Calculated properties

Q: What does r2SCAN+U give for CeCr$_2$VO$_6$ in R3, #146?
A: The saturation magnetisation μ_0M_s is 0.32 T.

Q: What does DFT-r2SCAN give for BaSrAmHfO$_6$ in P$\bar{1}$, #2?
A: The saturation magnetisation μ_0M_s is 0.38 T.

Q: What does DFT-r2SCAN give for Ni$_4$Cu$_3$In in Pmma, #51?
A: The saturation magnetisation μ_0M_s is 0.033 T and the spin polarisation at the Fermi level is -23 %.

Task: estimate the DFT-r2SCAN result for Cs2RbCdF6 in Fm-3m.
Answer: saturation magnetisation μ_0M_s 0.055 T and spin polarisation at the Fermi level -100 %